Calculated properties

We ran r²SCAN+rVV10 on Na<sub>2</sub>LaInCl<sub>6</sub> [R3, #146] and found that its volume is 28.5 Å³ per atom.
When YSc2HfS6 [R3] is calculated with r2SCAN meta-GGA, the volume is 22.1 Å³ per atom.
We ran r2SCAN meta-GGA on Ta<sub>2</sub>GeC [P6<sub>3</sub>/mmc, #194] and found that its volume is 14.1 Å³ per atom.
When CaGdCuTeSe2 [Cmcm] is calculated with r²SCAN+rVV10, the volume is 25.6 Å³ per atom.
When LaCrSeO<sub>6</sub> [P-31c, #163] is calculated with r²SCAN+U, the volume is 12.5 Å³ per atom.
We ran r2SCAN meta-GGA on BaCu<sub>2</sub>F<sub>6</sub> [P2<sub>1</sub>/m, #11] and found that its volume is 14.7 Å³ per atom.
We ran r²SCAN+U on KNa<sub>2</sub>CeBr<sub>6</sub> [R3, #146] and found that its volume is 34.4 Å³ per atom.
We ran r2SCAN meta-GGA on Fe4Zn9 [I-43m] and found that its volume is 13.5 Å³ per atom.
When Y<sub>3</sub>RhTe [P2<sub>1</sub>/m, #11] is calculated with r²SCAN+rVV10, the volume is 28.7 Å³ per atom.
When CsK<sub>2</sub>SbS<sub>4</sub> [I-42m, #121] is calculated with r²SCAN+rVV10, the volume is 34.4 Å³ per atom.
We ran r2SCAN meta-GGA on HfTa<sub>3</sub>V<sub>8</sub> [P3m1, #156] and found that its volume is 15.2 Å³ per atom.
We ran r2SCAN meta-GGA on Co<sub>14</sub>IrPt [P4/mmm, #123] and found that its volume is 11.5 Å³ per atom.